DFT results

[transition-state theory on r2SCAN+rVV10] clean (110) facet of W, reaction C8H20NSi* → CH2* + C7H18NSi* at a full inhibitor layer of butyl(dimethylamino)dimethylsilane (bound by SiMe2(nBu)(NMe2) → SiC8H20N* + ½ H2; 2.0 per nm²), A = 1.48 nm² per cell (remark: this method missed its lab check on layers' densities and losses; faster ways of decomposing weren't searched; the product can fall back, so it assumes a further step that takes 1 s; the products may lie far above their lowest places; with estimated vibrations): log10 of the site-normalized net reaction rate in s⁻¹ at 150 °C, with competing channels neglected = 10.7, log10 of the site-normalized net reaction rate in s⁻¹ at 250 °C, with competing channels neglected = 8.7, log10 of the site-normalized net reaction rate in s⁻¹ at 350 °C, with competing channels neglected = 7.2, log10 of the site-normalized net reaction rate in s⁻¹ at 450 °C, with competing channels neglected = 6.1
[transition-state theory on HSE06-D3(BJ)//r2SCAN+rVV10] amorphous Si3N4 with 4.3 NH2 and 4.3 NH per nm², reaction N-H* + APTES → N-Si(OEt)2(C3H8N)* + EtOH (APTES = (3-aminopropyl)triethoxysilane), 1.16 nm² cell, gas at 10 Pa (remark: r2SCAN+rVV10 missed its lab check on sticking probabilities; a higher saddle may lie on the way; an unconfirmed saddle; an upper limit; crowded by its periodic images; from a constrained structure, not a true saddle; its edge-sharing tetrahedra may be unusually reactive; one patch of a glass that a learned potential made; the slab has a lower form; with estimated vibrations): log10 of the site-normalized net reaction rate in s⁻¹ at 150 °C, with competing channels neglected = -5.4, log10 of the site-normalized net reaction rate in s⁻¹ at 250 °C, with competing channels neglected = -5.1, log10 of the site-normalized net reaction rate in s⁻¹ at 350 °C, with competing channels neglected = -5.0
[transition-state theory on rev-vdW-DF2//r2SCAN+rVV10] bare Pt(111), reaction Ru(acac)3 → Ru(acac)2* + acac* (Ru(acac)3 = tris(acetylacetonato)ruthenium), 1.67 nm² cell, gas at 10 Pa (remark: this method missed its lab check on sticking probabilities; a higher saddle may lie on the way; a structure isn't fully relaxed; its electronic state is in doubt; the adsorbed molecule has a nearly broken bond; the product can fall back, so it assumes a further step that takes 1 s; the saddle may be that of another motion): log10 of the site-normalized net reaction rate in s⁻¹ at 150 °C, with competing channels neglected = -1.8, log10 of the site-normalized net reaction rate in s⁻¹ at 250 °C, with competing channels neglected = -1.4, log10 of the site-normalized net reaction rate in s⁻¹ at 350 °C, with competing channels neglected = -1.3, log10 of the site-normalized net reaction rate in s⁻¹ at 450 °C, with competing channels neglected = -3.1
[transition-state theory on ωB97M-V//r2SCAN+rVV10] adsorbate-free amorphous HfO2, reaction Ru(tmm)(CO)3 → Ru(tmm)(CO)2* + CO (Ru(tmm)(CO)3 = tricarbonyl(trimethylenemethane)ruthenium), surface cell area 1.19 nm², p = 10 Pa (remark: r2SCAN+rVV10 missed its lab check on sticking probabilities; one patch of a glass that a learned potential made; the adsorbed molecule has a nearly broken bond): log10 of the site-normalized net reaction rate in s⁻¹ at 150 °C, with competing channels neglected = -3.3, log10 of the site-normalized net reaction rate in s⁻¹ at 250 °C, with competing channels neglected = -2.9, log10 of the site-normalized net reaction rate in s⁻¹ at 350 °C, with competing channels neglected = -2.5, log10 of the site-normalized net reaction rate in s⁻¹ at 450 °C, with competing channels neglected = -2.3
[transition-state theory on HSE06-D3(BJ)//r2SCAN+rVV10] wurtzite-type CoO(0001) surface with a bridging OH coverage of 5.7 nm⁻² (model of the native oxide of Co), reaction O-H* + HfCp(NMe2)3 → O-Hf(C5H5)(NMe2)2* + HNMe2 (HfCp(NMe2)3 = (cyclopentadienyl)tris(dimethylamido)hafnium), surface cell area 1.40 nm², p = 10 Pa (remark: r2SCAN+rVV10 missed its lab check on sticking probabilities; an upper limit; includes a rearrangement of the surface; no saddle was found): log10 of the site-normalized net reaction rate in s⁻¹ at 150 °C, with competing channels neglected = 4.1, log10 of the site-normalized net reaction rate in s⁻¹ at 250 °C, with competing channels neglected = 4.1, log10 of the site-normalized net reaction rate in s⁻¹ at 350 °C, with competing channels neglected = 4.0, log10 of the site-normalized net reaction rate in s⁻¹ at 450 °C, with competing channels neglected = 4.0
[transition-state theory on r2SCAN+rVV10] clean (0001) facet of Ru, reaction Cu(dmap)2 → C10H23CuN2O2* + H* (by C-H scission; Cu(dmap)2 = bis(1-dimethylamino-2-propoxo)copper), surface cell area 1.57 nm², p = 10 Pa (remark: this method missed its lab check on sticking probabilities; assumes that the H is carried off; other bonds change too; the adsorbed molecule has a nearly broken bond): log10 of the site-normalized net reaction rate in s⁻¹ at 150 °C, with competing channels neglected = 4.2, log10 of the site-normalized net reaction rate in s⁻¹ at 250 °C, with competing channels neglected = 4.1, log10 of the site-normalized net reaction rate in s⁻¹ at 350 °C, with competing channels neglected = 4.1, log10 of the site-normalized net reaction rate in s⁻¹ at 450 °C, with competing channels neglected = 4.1
[transition-state theory on r2SCAN+rVV10] hydroxylated monoclinic ZrO2(-111) with 4.5 bridging OH nm⁻², reaction Ru(acac)3 → Ru(acac)2* + acac* (Ru(acac)3 = tris(acetylacetonato)ruthenium), surface cell area 1.33 nm², p = 10 Pa (remark: this method missed its lab check on sticking probabilities; a lower, reacted state exists; the product can fall back, so it assumes a further step that takes 1 s; with estimated vibrations): log10 of the site-normalized net reaction rate in s⁻¹ at 150 °C, with competing channels neglected = 0.0, log10 of the site-normalized net reaction rate in s⁻¹ at 250 °C, with competing channels neglected = -1.0, log10 of the site-normalized net reaction rate in s⁻¹ at 350 °C, with competing channels neglected = -2.9, log10 of the site-normalized net reaction rate in s⁻¹ at 450 °C, with competing channels neglected = -5.0
[transition-state theory on optB88-vdW//r2SCAN+rVV10] bare cubic TaN(100), distorted, reaction HfCpCl3 → Hf(C5H5)Cl2* + Cl* (HfCpCl3 = trichloro(cyclopentadienyl)hafnium), 1.54 nm² cell, gas at 10 Pa (remark: r2SCAN+rVV10 missed its lab check on sticking probabilities; a structure isn't fully relaxed; its electronic state is in doubt; the ideal slab's distortion is peculiar to this cell; the product can fall back, so it assumes a further step that takes 1 s): log10 of the site-normalized net reaction rate in s⁻¹ at 150 °C, with competing channels neglected = -2.0, log10 of the site-normalized net reaction rate in s⁻¹ at 250 °C, with competing channels neglected = -1.4, log10 of the site-normalized net reaction rate in s⁻¹ at 350 °C, with competing channels neglected = -1.1, log10 of the site-normalized net reaction rate in s⁻¹ at 450 °C, with competing channels neglected = -0.8